Computed values

cuprite cuprous oxide, Si substituting for O, with the pure elements as reservoirs by r²SCAN with HSE06 band edges (remark: not checked against measurements) => E_form (E_F at midgap) 3.61 eV, thermodynamically stable charge state at E_F = E_VBM + E_g/2 0.00 e
In3AlAs4 [P-43m, No. 215], F substituting for As, an ordered alloy, with the pure elements as reservoirs by HSE (remark: not checked against measurements) => E_form (E_F at midgap) -2.03 eV, thermodynamically stable charge state at E_F = E_VBM + E_g/2 2 e, defect formation energy ΔH_D,q (q = +2, E_F = E_V) -3.07 eV, defect formation energy ΔH_D,q (q = 0, E_F = E_V) -2.03 eV
indium gallium zinc oxide [R3m, No. 160], K in an interstitial position, with the pure elements as reservoirs by rev-vdW-DF2 with HSE06 band edges (remark: a lower state may be missing; not checked against measurements) => E_form (E_F at midgap) 1.78 eV, thermodynamically stable charge state at E_F = E_VBM + E_g/2 1 e
zinc-blende aluminum antimonide, La substituting for Al, with the pure elements as reservoirs by rev-vdW-DF2 with HSE06 band edges (remark: not checked against measurements) => E_form (E_F at midgap) 0.23 eV, thermodynamically stable charge state at E_F = E_VBM + E_g/2 0.00 e
monoclinic arsenic telluride, P substituting for As, on the 4i site with 3 Te neighbours at a mean 2.67 Å, with the pure elements as reservoirs by rev-vdW-DF2 with HSE06 band edges (remark: not checked against measurements) => E_form (E_F at midgap) 0.37 eV, thermodynamically stable charge state at E_F = E_VBM + E_g/2 0.00 e
zeta-niobium pentoxide, Sc substituting for Nb, with the pure elements as reservoirs by rev-vdW-DF2 with HSE06 band edges (remark: not checked against measurements) => E_form (E_F at midgap) 0.74 eV, thermodynamically stable charge state at E_F = E_VBM + E_g/2 -2 e
beta-silicon nitride [P63/m, No. 176], Bi substituting for Si, with the pure elements as reservoirs by rev-vdW-DF2 with HSE06 band edges (remark: not converged with the cell's size; not checked against measurements) => E_form (E_F at midgap) 7.04 eV, thermodynamically stable charge state at E_F = E_VBM + E_g/2 -1 e
ZrSiO4 [I41/amd], Ga on Zr's site, with the pure elements as reservoirs by r²SCAN with HSE06 band edges (remark: not checked against measurements) => E_form (E_F at midgap) 7.09 eV, thermodynamically stable charge state at E_F = E_VBM + E_g/2 -1 e
2H-tungsten diselenide [P63/mmc, No. 194], Ru substituting for W, with the pure elements as reservoirs by rev-vdW-DF2 with HSE06 band edges (remark: not checked against measurements) => E_form (E_F at midgap) 1.98 eV, thermodynamically stable charge state at E_F = E_VBM + E_g/2 0.00 e
monoclinic hafnium oxide, As substituting for O, on the 4e site with 3 Hf + 1 O neighbours at a mean 2.19 Å, with the pure elements as reservoirs by r²SCAN with HSE06 band edges (remark: not checked against measurements) => E_form (E_F at midgap) 8.70 eV, thermodynamically stable charge state at E_F = E_VBM + E_g/2 1 e
3C-SiC [F-43m], Nb on C's site, with the pure elements as reservoirs by r²SCAN with HSE06 band edges (remark: not converged with the cell's size; not checked against measurements) => E_form (E_F at midgap) 7.59 eV, thermodynamically stable charge state at E_F = E_VBM + E_g/2 1 e
zinc telluride [F-43m, No. 216], Mg substituting for Zn, with the pure elements as reservoirs by rev-vdW-DF2 with HSE06 band edges (remark: not checked against measurements) => E_form (E_F at midgap) -0.70 eV, thermodynamically stable charge state at E_F = E_VBM + E_g/2 0.00 e
α-germanium selenide [Pnma, No. 62], Br substituting for Se, with the pure elements as reservoirs by rev-vdW-DF2 with HSE06 band edges (remark: not checked against measurements) => E_form (E_F at midgap) 0.19 eV, thermodynamically stable charge state at E_F = E_VBM + E_g/2 1 e
2H-tungsten disulfide [P63/mmc, No. 194], Zn in an interstitial position, with the pure elements as reservoirs by HSE (remark: a lower state may be missing; not checked against measurements) => E_form (E_F at midgap) 2.21 eV, thermodynamically stable charge state at E_F = E_VBM + E_g/2 1 e, defect formation energy ΔH_D,q (q = +2, E_F = E_V) 0.87 eV, defect formation energy ΔH_D,q (q = +1, E_F = E_V) 1.41 eV, defect formation energy ΔH_D,q (q = 0, E_F = E_V) 2.33 eV
B-tantalum pentoxide [C2/c, No. 15], Re substituting for Ta, with the pure elements as reservoirs by HSE (remark: a hybrid suits this metal reservoir poorly; not checked against measurements) => E_form (E_F at midgap) 5.29 eV, thermodynamically stable charge state at E_F = E_VBM + E_g/2 2 e, defect formation energy ΔH_D,q (q = +2, E_F = E_V) 0.53 eV, defect formation energy ΔH_D,q (q = +1, E_F = E_V) 2.97 eV, defect formation energy ΔH_D,q (q = 0, E_F = E_V) 5.79 eV, defect formation energy ΔH_D,q (q = -1, E_F = E_V) 8.83 eV
fluorite calcium fluoride, H substituting for F, with the pure elements as reservoirs by rev-vdW-DF2 with HSE06 band edges (remark: not checked against measurements) => E_form (E_F at midgap) 5.24 eV, thermodynamically stable charge state at E_F = E_VBM + E_g/2 0.00 e
2H-molybdenum disulfide, Re substituting for Mo, with the pure elements as reservoirs by r²SCAN+rVV10 with HSE06 band edges (remark: not checked against measurements) => E_form (E_F at midgap) 1.64 eV, thermodynamically stable charge state at E_F = E_VBM + E_g/2 1 e
monoclinic zirconia, Fe in an interstitial position, with the pure elements as reservoirs by r²SCAN with HSE06 band edges (remark: a lower state may be missing; not checked against measurements) => E_form (E_F at midgap) 1.45 eV, thermodynamically stable charge state at E_F = E_VBM + E_g/2 2 e
FeSi-type ruthenium monosilicide, Se substituting for Si, with the pure elements as reservoirs by HSE (remark: an unsure finite-size correction; not checked against measurements) => E_form (E_F at midgap) 2.83 eV, thermodynamically stable charge state at E_F = E_VBM + E_g/2 2 e, defect formation energy ΔH_D,q (q = +2, E_F = E_V) 2.08 eV, defect formation energy ΔH_D,q (q = +1, E_F = E_V) 2.47 eV
hexagonal lanthanum oxide, Al in an interstitial position, with the pure elements as reservoirs by r²SCAN with HSE06 band edges (remark: a lower state may be missing; not checked against measurements) => E_form (E_F at midgap) -0.43 eV, thermodynamically stable charge state at E_F = E_VBM + E_g/2 3 e
rhombohedral bismuth telluride [R-3m, No. 166], Cu substituting for Bi, with the pure elements as reservoirs by rev-vdW-DF2 with HSE06 band edges (remark: not checked against measurements) => E_form (E_F at midgap) 1.15 eV, thermodynamically stable charge state at E_F = E_VBM + E_g/2 -2 e
alpha-SnO [P4/nmm], interstitial B, with the pure elements as reservoirs by HSE (remark: an unsure finite-size correction; a lower state may be missing; not checked against measurements) => E_form (E_F at midgap) 1.42 eV, thermodynamically stable charge state at E_F = E_VBM + E_g/2 1 e, defect formation energy ΔH_D,q (q = +1, E_F = E_V) 1.25 eV
zinc-blende indium arsenide, Cu in an interstitial position, with the pure elements as reservoirs by HSE (remark: a lower state may be missing; not checked against measurements) => E_form (E_F at midgap) 0.58 eV, thermodynamically stable charge state at E_F = E_VBM + E_g/2 1 e, defect formation energy ΔH_D,q (q = +1, E_F = E_V) 0.37 eV
B1 magnesium oxide, K substituting for Mg, with the pure elements as reservoirs by r²SCAN with HSE06 band edges (remark: not checked against measurements) => E_form (E_F at midgap) 5.70 eV, thermodynamically stable charge state at E_F = E_VBM + E_g/2 -1 e